We ran r2SCAN+SOC on monoclinic As2LaP (Pm, No. 6) (remark: The undoped crystal's own electrons and holes change the coefficient by 10 μV/K or more up to 10¹⁹ per cm³ at 300 K, up to 10²⁰ at 600 K and up to 10²¹ at 900 K, and the second set's often at heavier doping and lower temperature too. Those values, of which some even have their sign reversed, hang on the overlap, and on giving electrons and holes the same relaxation time. r2SCAN can close a real gap. HSE06 gives these bands no gap) and found that its intrinsic carrier concentration at 300 K is 6.2e+18 per cm³, its intrinsic carrier concentration at 600 K is 3.1e+19 per cm³ and its intrinsic carrier concentration at 900 K is 7.5e+19 per cm³.
We ran HSE06+SOC on CdGa4Sb4Se (R3m) and found that its intrinsic carrier concentration at 300 K is 9.7e+12 per cm³, its intrinsic carrier concentration at 600 K is 1.2e+16 per cm³ and its intrinsic carrier concentration at 900 K is 2.1e+17 per cm³.
We ran r2SCAN+SOC on Al2SbAs (I-42d) and found that its intrinsic carrier concentration at 900 K is 1.1e+16 per cm³.
We ran r2SCAN+SOC on orthorhombic O11Zr6 (Pmm2, No. 25) (remark: The undoped crystal's own electrons and holes change the coefficient by 10 μV/K or more up to 10¹⁸ per cm³ at 600 K and up to 10¹⁹ at 900 K, and the second set's often at heavier doping and lower temperature too. Those values hang on the gap, and on giving electrons and holes the same relaxation time. r2SCAN usually makes a gap too narrow. HSE06 gives these bands a gap of 1.15 eV) and found that its intrinsic carrier concentration at 600 K is 3.6e+17 per cm³ and its intrinsic carrier concentration at 900 K is 5.3e+18 per cm³.